HSE06 gives Ir₂CoPdSi₂ in P3m1 (-3% biaxial strain in the (0001) plane) (remark: doubtful) an E_strain of 30.14 meV per atom and a direction-averaged in-plane stress σip (positive for tension) of -11.03 GPa. SG4 gives RuAl2 in I4/mmm (-0.75% biaxial strain in the (100) plane) an E_strain of 1.713 meV per atom and a direction-averaged in-plane stress σip (positive for tension) of -2.577 GPa. r2SCAN predicts that Y₄HfRh₅ in P4/mmm (+1% uniaxial strain along [001]) (remark: doubtful) has an E_strain of 0.910 meV per atom. LDA predicts that TiSnPtS₆ in R3 (+2% biaxial strain in the (0001) plane, other dimensions held) (remark: doubtful: it relaxed to a cell whose proportions differ from the given one's by over 8%) has an E_strain of 8.140 meV per atom and a direction-averaged in-plane stress σip (positive for tension) of 3.042 GPa. r2SCAN+rVV10 predicts that N-niobium pentoxide in C2/m (-1.5% biaxial strain in the (100) plane) has an E_strain of 5.018 meV per atom and a direction-averaged in-plane stress σip (positive for tension) of -3.807 GPa. MACE-MPA-0 (machine-learned potential) predicts that Rb₂MgMnF₆ in P4/mmm (+1% biaxial strain in the (001) plane) (remark: not the ground state) has an E_strain of 1.065 meV per atom and a direction-averaged in-plane stress σip (positive for tension) of 1.099 GPa. PBEsol gives inverse perovskite Ti₃InN (+1.2% biaxial strain in the (111) plane) an E_strain of 2.373 meV per atom and a direction-averaged in-plane stress σip (positive for tension) of 2.472 GPa. r2SCAN+D3(BJ) gives ScSiSe₃ in R3̄ (+1.5% biaxial strain in the (0001) plane) an E_strain of 4.090 meV per atom and a direction-averaged in-plane stress σip (positive for tension) of 1.837 GPa. PET-OMat-S (machine-learned potential) predicts that Si₂GeSn in P2/m (+1.5% biaxial strain in the (010) plane) has an E_strain of 4.464 meV per atom and a direction-averaged in-plane stress σip (positive for tension) of 1.873 GPa. GFN1-xTB (tight binding) gives Ir₈Ni in I4/mmm (+2% biaxial strain in the (110) plane) an E_strain of 7.881 meV per atom and a direction-averaged in-plane stress σip (positive for tension) of 3.789 GPa. CHGNet 0.3.0 (machine-learned potential) predicts that Sb2AsTe in C2/m (+3% shear strain between [010] and [100]) (remark: doubtful) has an E_strain of -15.82 meV per atom and a shear component of the stress tensor of -0.120 GPa. PBEsol gives MnPd5Si in P4/mmm (+1.2% biaxial strain in the (001) plane) an E_strain of 3.196 meV per atom and a direction-averaged in-plane stress σip (positive for tension) of 2.883 GPa. PBEsol gives moganite (silica) (+0.8% biaxial strain in the (010) plane) an E_strain of 0.001 meV per atom and a direction-averaged in-plane stress σip (positive for tension) of 0.547 GPa. PET-OMat-S (machine-learned potential) predicts that TlHBr₂ in I4/mcm (+3% shear strain between [110] and [001]) has an E_strain of 0.400 meV per atom and a shear component of the stress tensor of 0.141 GPa. r2SCAN+D3(BJ) predicts that In₅GaSe₆ in Cm (+2% biaxial strain in the (001) plane, other dimensions held) has an E_strain of 6.557 meV per atom and a direction-averaged in-plane stress σip (positive for tension) of 1.805 GPa. r2SCAN gives Co₄Pt₃Mn₂ in C2/m (-3.6% biaxial strain in the (001) plane, other dimensions held) (remark: doubtful) an E_strain of 45.01 meV per atom and a direction-averaged in-plane stress σip (positive for tension) of -16.09 GPa. HSE06 predicts that CoPtAl₂ in P2₁ (+1.5% uniaxial strain along [100], other dimensions held) (remark: doubtful) has an E_strain of 2.648 meV per atom and an axial stress under uniaxial loading (tensile positive) of 4.071 GPa. PET-OMAD-S (machine-learned potential) gives In₃AlGaP₂As₃ in Pm (-0.8% uniaxial strain along [001]) an E_strain of 0.494 meV per atom and an axial stress under uniaxial loading (tensile positive) of -0.798 GPa. r2SCAN gives low-temperature monoclinic barium bismuthate in P2₁/c (+1% biaxial strain in the (001) plane) an E_strain of 2.092 meV per atom and a direction-averaged in-plane stress σip (positive for tension) of 2.297 GPa. EAM (force field) gives Co5Pd2Ni5 in C2/m (-3% biaxial strain in the (010) plane, other dimensions held) an E_strain of 26.62 meV per atom and a direction-averaged in-plane stress σip (positive for tension) of -13.19 GPa. r2SCAN predicts that CdZn₂STe₂ in C222 (+1% biaxial strain in the (001) plane) has an E_strain of 1.322 meV per atom and a direction-averaged in-plane stress σip (positive for tension) of 0.845 GPa. PBEsol gives strontium stannate in Imma (+3.6% uniaxial strain along [010]) an E_strain of 10.19 meV per atom and an axial stress under uniaxial loading (tensile positive) of 6.752 GPa. r2SCAN gives PoSe₃ in Im3̄m (+2.25% biaxial strain in the (001) plane, other dimensions held) (remark: doubtful) an E_strain of 11.56 meV per atom. rev-vdW-DF2 predicts that hexagonal Ge2Sb2Te5 in P-3m1 (+1.5% shear strain between [1-100] and [0001]) has an E_strain of 0.691 meV per atom and a shear component of the stress tensor of 0.482 GPa.